Compound, Space group, System, Functional, Remark, Result
tungstenite (tungsten disulphide), P6₃/mmc, "Fe at the W position, chemical potentials referenced to the elemental phases", HSE06, a hybrid suits this metal reservoir poorly; not checked against measurements, energy of defect formation with the Fermi level at the gap centre 3.18 eV; defect charge state q (E_F at midgap) -1 e; defect formation energy of the 0 charge state for E_F at the valence band edge 3.49 eV; defect formation energy of the -1 charge state for E_F at the valence band edge 3.97 eV; defect formation energy of the -2 charge state for E_F at the valence band edge 5.11 eV; defect formation energy of the -4 charge state for E_F at the valence band edge 8.08 eV
zinc-blende boron phosphide, F4̄3m, "interstitial Al, chemical potentials referenced to the elemental phases", r2SCAN with HSE06 band edges, a lower state may be missing; an unsure finite-size correction; not checked against measurements, energy of defect formation with the Fermi level at the gap centre 6.92 eV; defect charge state q (E_F at midgap) 2 e
α-aluminum trifluoride, -, "interstitial Ta, chemical potentials referenced to the elemental phases", r2SCAN with HSE06 band edges, a lower state may be missing; an unsure finite-size correction; not checked against measurements, energy of defect formation with the Fermi level at the gap centre 5.78 eV; defect charge state q (E_F at midgap) 2 e
rutile titania, P4₂/mnm, "interstitial Na, chemical potentials referenced to the elemental phases", rev-vdW-DF2 with HSE06 band edges, a lower state may be missing; not checked against measurements, energy of defect formation with the Fermi level at the gap centre -0.05 eV; defect charge state q (E_F at midgap) 1 e
ordered InAs₀.₂₅P₀.₇₅, P4̄3m, "interstitial Ta, ordered structure, atoms exchanged with the bulk elements", HSE06, a lower state may be missing; a hybrid suits this metal reservoir poorly; not checked against measurements, energy of defect formation with the Fermi level at the gap centre 3.29 eV; defect charge state q (E_F at midgap) 2 e; defect formation energy of the +4 charge state for E_F at the valence band edge 1.18 eV; defect formation energy of the +3 charge state for E_F at the valence band edge 1.57 eV; defect formation energy of the +2 charge state for E_F at the valence band edge 2.14 eV; defect formation energy of the +1 charge state for E_F at the valence band edge 3.19 eV
aluminum nitride, -, "interstitial Mg, chemical potentials referenced to the elemental phases", HSE06, a lower state may be missing; not checked against measurements, energy of defect formation with the Fermi level at the gap centre 4.63 eV; defect charge state q (E_F at midgap) 2 e; defect formation energy of the +2 charge state for E_F at the valence band edge -0.96 eV
α-aluminium oxide, -, "Cd at the Al position, chemical potentials referenced to the elemental phases", rev-vdW-DF2 with HSE06 band edges, not checked against measurements, energy of defect formation with the Fermi level at the gap centre 6.41 eV; defect charge state q (E_F at midgap) -1 e
tungstic oxide, P2₁/c, "interstitial As, chemical potentials referenced to the elemental phases", r2SCAN with HSE06 band edges, a lower state may be missing; not checked against measurements, energy of defect formation with the Fermi level at the gap centre -2.67 eV; defect charge state q (E_F at midgap) 3 e
cubic scandium(III) oxide, -, "B at the O position, chemical potentials referenced to the elemental phases", r2SCAN with HSE06 band edges, not checked against measurements, energy of defect formation with the Fermi level at the gap centre 6.01 eV; defect charge state q (E_F at midgap) 3 e
β-Ga2O3, C2/m, "Pt on Ga's site, on the 4i site with 6 O neighbours at a mean 2.00 Å, with the pure elements as reservoirs", r2SCAN with HSE06 band edges, not checked against measurements, energy of defect formation with the Fermi level at the gap centre 3.69 eV; defect charge state q (E_F at midgap) 1 e
zinc(II) oxide, -, "La at the Zn position, chemical potentials referenced to the elemental phases", HSE06, a hybrid suits this metal reservoir poorly; not checked against measurements, energy of defect formation with the Fermi level at the gap centre -4.08 eV; defect charge state q (E_F at midgap) 1 e; defect formation energy of the +1 charge state for E_F at the valence band edge -5.36 eV
aluminum antimonide, -, "W at the Al position, chemical potentials referenced to the elemental phases", r2SCAN+rVV10 with HSE06 band edges, not checked against measurements, energy of defect formation with the Fermi level at the gap centre 4.29 eV; defect charge state q (E_F at midgap) 1 e